Computed values

formula  symmetry  functional  result
BiMg2IrO8  Cmmm  r²SCAN  vibrational contribution to the free energy at 50 K 71 meV per atom; vibrational contribution to the free energy at 100 K 69 meV per atom; vibrational contribution to the free energy at 200 K 61 meV per atom; vibrational contribution to the free energy at 298 K 46 meV per atom; vibrational contribution to the free energy at 600 K -35 meV per atom; vibrational contribution to the free energy at 1000 K -198 meV per atom
ordered BiTe0.5S2.5  Cmcm  HSE06 + spin-orbit coupling  300 K intrinsic carrier concentration 3.3e+14 cm^-3; 600 K intrinsic carrier concentration 3.1e+17 cm^-3; 900 K intrinsic carrier concentration 4e+18 cm^-3
tetragonal palladium monoxide  -  r²SCAN  mean phonon frequency 351 1/cm; ΘD from the first moment of the phonon DOS 673 K; largest phonon band gap 117 1/cm; vibrational energy at 0 K 65.3 meV per atom; specific heat at constant volume at 298 K 0.312 J/g·K
olivine lithium ferrophosphate  -  r2SCAN+U  phonon cutoff frequency 1162 1/cm; frequency of the uppermost LO branch as q → 0 1162 1/cm; mean phonon frequency 455 1/cm; ΘD from the first moment of the phonon DOS 873 K; largest phonon band gap 280 1/cm; vibrational energy at 0 K 84.6 meV per atom